DFT results

When Sc3Ru4Zn (R-3m) is calculated with PET-OMat-S (machine-learned potential), the GH is 53.19 GPa, the E_Hill is 142.2 GPa, the single-crystal elastic constant C11 is 220.0 GPa, the single-crystal elastic constant C12 is 110.6 GPa, the single-crystal elastic constant C13 is 105.2 GPa and the single-crystal elastic constant C33 is 225.7 GPa.
When Li2HgSnS2Te2 (C2) is calculated with LDA (remark: doubtful: it includes the strain energy of another functional's geometry), the formation energy per atom is -0.62 eV per atom.
When VCu3 (P63/mmc) is calculated with OFR2 (remark: not the ground state; doubtful: it includes the strain energy of another functional's geometry), the total-energy difference E − E_P4/mmm is 130.0 meV per atom.
When Ag₄Au₃In₃Ni₂ (P3m1, trigonal) is calculated with SevenNet-l3i5 (machine-learned potential), the formation energy per atom is 0.06 eV per atom.
When AlMo₄W (C2/m, monoclinic) (+2% equibiaxial strain in (001)) is calculated with EAM (force field), the volume per atom is 16.3 A^3/atom.
When Ta₅W₂ (I4/mmm, tetragonal) is calculated with PET-OMat-S (machine-learned potential) (remark: without LO-TO splitting), the highest-frequency Γ mode without LO–TO splitting is 181 cm⁻¹.
We ran HSE06+D3(BJ) on S₈Sn₂TiV (P-3m1, trigonal) (-1.2% equibiaxial strain in (0001)) and found that its max. atomic spin moment ms is 1.175 μ_B.
We ran SevenNet-l3i5 (machine-learned potential) on Al₂Co₈MoW (P3m1, trigonal) and found that its volume per atom is 12.1 A^3/atom.